DFT results

## double perovskite CoLu2MnO6
r2SCAN+U, averaged at 300 K results
⟨m_h*⟩: 4.63 m_0

## O6PbRa2Ti [P63/mmc, no. 194]
r2SCAN, averaged at 300 K, over all directions results
⟨m_h*⟩: 6.79 m_0

## wurtz-stannite Ag2CdGeS4
r2SCAN, averaged at 300 K, over all directions results
⟨m_h*⟩: 0.91 m_0

## ZnAl2S4 [Fd-3m]
r2SCAN+rVV10, averaged at 300 K results
⟨m_h*⟩: 0.73 m_0

## Ca3Ga2O12Si3 garnet
r2SCAN, averaged at 300 K, over all directions results
⟨m_h*⟩: 7.41 m_0

## MnNiO6Tl2 [R3, no. 146]
r2SCAN+U, averaged at 300 K results
⟨m_h*⟩: 1.57 m_0

## ZnIn2O2F4 [P42/mnm]
r2SCAN+rVV10, averaged at 300 K results
⟨m_h*⟩: 3.00 m_0

## MgO5Zn4 [I4/m, no. 87]
r2SCAN, averaged at 300 K, over all directions results
⟨m_h*⟩: 1.28 m_0